Computed values

At the DFT (r2SCAN) level, Al3PSb2 [I-4m2] ((110) in-plane biaxial strain of +1%, no out-of-plane cell relaxation) shows a theoretical band gap of 1.2 eV.

At the HSE12s level, Mn3HgTe4 [P1] (+3% axial strain along [010] at fixed cross-section) shows a theoretical band gap of 1.8 eV.